DFT results

Compound; Space group; Theory; Result
YBi2TaO7; Imma; r²SCAN shifted to the HSE06 gap; "long-wavelength refractive index 2.34; electronic part of the relative permittivity (ε_el) 5.46; n(589 nm) 2.44; Δn(λ → ∞) 0.067; optical birefringence at 589 nm 0.072; ν_d 18"
Sn3PoS8; R-3m; r²SCAN+rVV10 shifted to the HSE06 gap; "long-wavelength refractive index 2.84; electronic part of the relative permittivity (ε_el) 8.08; n(589 nm) 3.18; Δn(λ → ∞) 0.276; optical birefringence at 589 nm 0.430; absorption threshold for vertical transitions at α = 1 μm⁻¹ 2.46 eV"